DFT results

When an O self-interstitial complexed with a Zr atom occupying an In lattice site in bixbyite In2O3 (charge 0, spin 1/2, on the In site with 6 O at a mean 2.19 Å, about C1 symmetry, nucleus: In with 6 O at 2.12 to 2.27 Å, 2.59 Å from the atom with the most spin) is calculated with HSE06 hybrid DFT (remark: this charge is never the stable one; the isotropic part lacks core polarization), the principal ¹¹⁵In hyperfine coupling constant of smallest magnitude is -77.0 MHz, the A(¹¹⁵In) principal value (second largest in magnitude) is -84.6 MHz and the largest-magnitude principal component of the indium-115 hyperfine interaction is -85.2 MHz.